Simulation summary

Au3Ag7In2 (space group P2/m) / DFT-PBEsol / density of electronic states g(E) within roughly 0.4 eV on either side of the Fermi level: 0.318 states/eV per atom